First-principles data

1. the gas-phase ion-pair formation e⁻ + CF3C≡CF → CF3⁺ + C2F⁻ + e⁻, parent molecule: tetrafluoropropyne: PBE0-D3(BJ)//ωB97X-D3(BJ) (remark: not checked against measurements) reaction threshold energy from thermochemistry at 0 K 11.32 eV
2. the gas-phase dissociative electron attachment e⁻ + TeH(SMe) → Te(SMe) + H⁻: ωB97M-V//ωB97X-D3(BJ) (remark: not checked against measurements) reaction threshold energy from thermochemistry at 0 K 1.77 eV
3. reaction InCl₂I(g) + e⁻ → InClI⁺(g) + Cl(g) + 2e⁻: PBE0-D3(BJ)//ωB97X-D3(BJ) (remark: not checked against measurements) reaction threshold energy from thermochemistry at 0 K 11.30 eV
4. gas-phase dissociative ionization e⁻ + SiCl3(acac) → SiCl3⁺ + acac + 2 e⁻, acac: acetylacetonato: ωB97M-V//ωB97X-D3(BJ) (remark: not checked against measurements) reaction threshold energy from thermochemistry at 0 K 11.97 eV